Simulation summary

compound & space group & functional & remark & E_f [eV atom⁻¹] \\
\hline
Li2TlGaSe2Te2 & #1 & AM05 & doubtful: it includes the strain energy of another functional's geometry & -0.60 \\
Be3Hg3SeTe5 & P3m1 & r²SCAN & - & -0.27 \\